First-principles data

Calculations on mobile holes (h⁺) in SiAs4Te7 (P-3m1) with HSE06 + SOC yield a thermopower S with 1e+20 carriers/cm³ at 900 K of 104 uV/K.
Calculations on electrons in YWC2 (Pnma) with r²SCAN + SOC (remark: The undoped crystal's own electrons and holes change the coefficient by 10 μV/K or more up to 10²¹ per cm³ at 300 K, up to 10²¹ at 600 K and up to 10²¹ at 900 K, and the second set's often at heavier doping and lower temperature too. Those values, of which some even have their sign reversed, hang on the overlap, and on giving electrons and holes the same relaxation time. r2SCAN can close a real gap. HSE06 gives these bands no gap) yield a thermopower S with 1e+18 carriers/cm³ at 900 K of -4 uV/K, a thermopower S with 1e+19 carriers/cm³ at 900 K of -4 uV/K, a thermopower S with 1e+20 carriers/cm³ at 900 K of -3 uV/K and a thermopower S with 1e+21 carriers/cm³ at 900 K of -4 uV/K.
With r²SCAN + SOC, we obtain for mobile holes (h⁺) in Bi6GeTe10 (R-3m) (remark: The undoped crystal's own electrons and holes change the coefficient by 10 μV/K or more up to 10¹⁹ per cm³ at 300 K, up to 10²⁰ at 600 K and up to 10²⁰ at 900 K, and the second set's often at heavier doping and lower temperature too. Those values, of which some even have their sign reversed, hang on the gap, and on giving electrons and holes the same relaxation time. r2SCAN usually makes a gap too narrow. HSE06 gives these bands a gap of 0.02 eV) a thermopower S with 1e+19 carriers/cm³ at 900 K of 0 uV/K.
Calculations on mobile holes (h⁺) in CuBaP (P6_3/mmc) with r²SCAN + SOC (remark: The undoped crystal's own electrons and holes change the coefficient by 10 μV/K or more up to 10²⁰ per cm³ at 300 K, up to 10²¹ at 600 K and up to 10²¹ at 900 K, and the second set's often at heavier doping and lower temperature too. Those values, of which some even have their sign reversed, hang on the overlap, and on giving electrons and holes the same relaxation time. r2SCAN can close a real gap. HSE06 gives these bands no gap) yield a thermopower S with 1e+18 carriers/cm³ at 900 K of 2 uV/K.
With HSE06 + SOC, we obtain for mobile holes (h⁺) in Li4GeO4 (Cmcm) a thermopower S with 1e+18 carriers/cm³ at 900 K of 874 uV/K, a thermopower S with 1e+19 carriers/cm³ at 900 K of 676 uV/K, a thermopower S with 1e+20 carriers/cm³ at 900 K of 478 uV/K and a thermopower S with 1e+21 carriers/cm³ at 900 K of 284 uV/K.